Ni-site S at the (111) twin boundary in NiSi (MnP structure type) (solute concentration at the boundary of 1 atom/1.14 nm²) was studied in DFT-PBEsol (remark: not checked against measurements; the cut leaves faces that lie above the crystal's plain ones), where its solute-induced change in the work of separation per solute atom in the Rice-Wang model, solute staying where cleavage leaves it (negative = embrittling) equals -2.47 eV.

Within RPBE, interstitial C at the coincidence interface of Pnma NiSi(010) with Ta-terminated WC-type TaN(0001) (one solute atom per 1.42 nm², matched at 5:19 surface cells, rotated by 7.4°, TaN strained by 3.5% and -3%) (remark: the same calculation in r2SCAN missed its lab check; an idealized interface, with no sites tried inside the TaN; the conductor would break within itself first) is found to have a Rice-Wang change in cleavage work per impurity atom (negative when embrittling), impurity left on the TaN side of the cleaved interface of -1.07 eV.

Within DFT-r2SCAN, S at the Σ3 (111)[1-10] symmetric tilt grain boundary in fcc Rh (one solute atom per 0.75 nm²) (remark: only its sign was checked against measurements; the host has moments that may be an artifact) is found to have a Rice-Wang strengthening energy per solute atom (positive = strengthening, negative = embrittling), solute in its most stable site on either fracture surface of -3.43 eV and a change in work of separation per area, solute in the most favourable surface site on either side of the fracture of -0.73 J/m2.

Within DFT-r2SCAN, Al at a Σ = 13 (510)[001] symmetric tilt GB in body-centred cubic Mo (solute concentration at the boundary of 1 atom/0.76 nm²) (remark: only its sign was checked against measurements) is found to have a Rice-Wang strengthening energy per solute atom (positive = strengthening, negative = embrittling), solute in its most stable site on either fracture surface of -0.99 eV and a change in work of separation per area, solute in the most favourable surface site on either side of the fracture of -0.21 J/m2.

Within DFT-r2SCAN, Mo substituting for Al at the Σ5 (310)[001] symmetric tilt grain boundary in CsCl-type RhAl (one solute atom per 0.84 nm²) (remark: not checked against measurements) is found to have a Rice-Wang strengthening energy per solute atom (positive = strengthening, negative = embrittling), solute in its most stable site on either fracture surface of 0.42 eV, a change in work of separation per area, solute in the most favourable surface site on either side of the fracture of 0.08 J/m2 and a ΔE$_{seg}$,surf vs substitutional site in bulk RhAl, most stable site on either fracture surface, negative if bound of -0.87 eV.

Within DFT-PBEsol, Ti at the Cu/TiN coincidence interface (Cu(111) ∥ TiN(111), Ti-terminated) (Γ = 1/0.66 atoms/nm², 4:3 interface supercell, twisted by 30°, TiN lattice strained -2.4% and -2.4%) (remark: the same calculation in r2SCAN missed its lab check; an idealized interface, with no sites tried inside the TiN; the conductor would break within itself first) is found to have an effect of solute on work of separation, per solute atom, Rice-Wang (positive = cohesion-enhancing, negative = embrittling), Cu-side fracture surface carrying the solute of 0.11 eV.

zinc at the Σ3 (112)[1-10] symmetric tilt grain boundary in fcc copper (solute concentration at the boundary of 1 atom/0.63 nm²) was studied in DFT-r2SCAN (remark: only its sign was checked against measurements), where its solute-induced change in the work of separation per solute atom in the Rice-Wang model, solute staying where cleavage leaves it (negative = embrittling) equals -0.18 eV and its areal change in separation energy caused by the solute, with no solute rearrangement to other sites on the fracture surface equals -0.05 J/m2.

Within DFT-r2SCAN, Cl substituting for Si at the Σ9 (221)[1-10] symmetric tilt grain boundary in fluorite CoSi2 (solute concentration at the boundary of 1 atom/1.27 nm²) (remark: not checked against measurements) is found to have a Rice-Wang strengthening energy per solute atom (positive = strengthening, negative = embrittling), solute in its most stable site on either fracture surface of -2.71 eV, a change in work of separation per area, solute in the most favourable surface site on either side of the fracture of -0.34 J/m2 and a ΔE$_{seg}$,surf vs substitutional site in bulk CoSi$_2$, most stable site on either fracture surface, negative if bound of -3.82 eV.

Cr at the (10-12)[1-210] symmetric tilt grain boundary in hcp Ru (one solute atom per 0.69 nm²) was studied in DFT-PBEsol (remark: only its sign in r2SCAN was checked against measurements), where its solute-induced change in the work of separation per solute atom in the Rice-Wang model, solute staying where cleavage leaves it (negative = embrittling) equals 0.61 eV.

aluminum at the coincidence-lattice interface of copper (111) with the (0001) face of β-phase Si$_3$N$_4$ (Γ = 1/0.50 atoms/nm², 9:1 interface supercell, twisted by 0°, Si$_3$N$_4$ lattice strained -0.3% and -0.3%) was studied in DFT-PBEsol (remark: the same calculation in r2SCAN missed its lab check; an idealized interface, with no sites tried inside the Si3N4; the conductor would break within itself first; the fracture surfaces are metastable; includes a transfer of charge that parted faces wouldn't have), where its Rice-Wang change in cleavage work per impurity atom (negative when embrittling), impurity left on the Si$_3$N$_4$ side of the cleaved interface equals 0.06 eV.

Cl substituting for Si at the (211) twin boundary in C11b MoSi$_2$ (solute concentration at the boundary of 1 atom/0.85 nm²) was studied in DFT-PBEsol (remark: not checked against measurements), where its solute-induced change in the work of separation per solute atom in the Rice-Wang model, solute staying where cleavage leaves it (negative = embrittling) equals -2.38 eV.

F solute at the Σ5(310)[001] STGB in fcc Ir (solute concentration at the boundary of 1 atom/0.94 nm²) was studied in DFT-r2SCAN (remark: only its sign was checked against measurements; a lower, rearranged form isn't counted), where its Rice-Wang strengthening energy per solute atom (positive = strengthening, negative = embrittling), solute in its most stable site on either fracture surface equals -3.40 eV and its change in work of separation per area, solute in the most favourable surface site on either side of the fracture equals -0.58 J/m2.

Within RPBE, an C interstitial at the Σ9 (221)/[1-10] symmetric tilt GB in CsCl-type NiAl (solute concentration at the boundary of 1 atom/0.74 nm²) (remark: not checked against measurements; the cut leaves faces that lie above the crystal's plain ones) is found to have a Rice-Wang strengthening energy per solute atom (positive = strengthening, negative = embrittling), solute in its most stable site on either fracture surface of -1.17 eV.

substitutional Mn on the Al site at the metastable variant of the Σ5 (310)[001] symmetric tilt grain boundary in θ-CuAl$_2$ (solute concentration at the boundary of 1 atom/0.91 nm²) was studied in RPBE (remark: not checked against measurements), where its solute-induced change in the work of separation per solute atom in the Rice-Wang model, solute staying where cleavage leaves it (negative = embrittling) equals 0.40 eV.

Within RPBE, Cl substituting for Co at the coincidence interface of Si-terminated CoSi2(111) with Ti(0001) (A = 0.86 nm² per solute, coincidence lattice of 7:12 surface meshes, azimuthal rotation 10.9°, Ti strained by -2.2% and -2.2%) (remark: the same calculation in r2SCAN missed its lab check; an idealized interface, with no sites tried inside the Ti; the partner has distorted; the fracture surfaces are metastable; a lower, rearranged form isn't counted; the interface was relaxed in a higher electronic state; the conductor would break within itself first) is found to have an effect of solute on work of separation, per solute atom, Rice-Wang (positive = cohesion-enhancing, negative = embrittling), Ti-side fracture surface carrying the solute of -4.64 eV.

Within DFT-r2SCAN, Co at the coincidence interface of Ru(0001) with Si-terminated 3C-SiC(111) (one solute atom per 0.76 nm², matched at 4:3 surface cells, rotated by 30°, SiC strained by 1.4% and 1.4%) (remark: this method missed its lab check; an idealized interface, with no sites tried inside the SiC; includes a transfer of charge that parted faces wouldn't have) is found to have a Rice-Wang change in cleavage work per impurity atom (negative when embrittling), impurity left on the SiC side of the cleaved interface of 0.30 eV and a solute-induced change in the work of separation per unit area, with the solute left on the SiC fracture surface of 0.06 J/m2.